tetragonal Al$_2$Ga$_2$Yb in I4/mmm, (100) face, 6.2-Å-thick slab; DFT-HSE06 (remark: doubtful: it includes the strain energy of another functional's geometry); E$_{surf}$ 0.95 J m⁻²
tetragonal Ir$_5$MoV$_4$ in P4/mmm, (101) face, 8.1-Å-thick slab; DFT-PBEsol; work function φ 4.52 eV
Zr3Ni4Sb2As2 in Fmm2, neutral As-on-Ni antisite, 33-atom cell; DFT-HSE06; computed occupied-unoccupied gap 0.000 eV
monoclinic lanthanum dititanate (La$_2$Ti$_2$O$_7$) in C2/m; r2SCAN+rVV10; formation energy from the elements -3.58 eV per atom
orthorhombic AlCuNi$_2$ in Pmmm; optPBE-vdW; lowest optical-branch frequency at the BZ center (negative for an imaginary mode) 163.2 cm⁻¹
rhombohedral Ag$_5$Al$_2$ in R$\bar{3}$m, (10$\bar{1}$1) face, 7.5-Å-thick slab; DFT-r2SCAN; average nearest-neighbor distance 2.709 Å; minimum interatomic distance 2.624 Å
MgHf2In3 in P4/mmm, (110) surface, 8.8 Å film; DFT-r2SCAN; E$_{surf}$ 1.15 J m⁻²
TbB2, (11-20) film, about 8 Å thick, with Sc for the outermost Tb; DFT-PBEsol; total magnetic moment per atom 1.23 μB/atom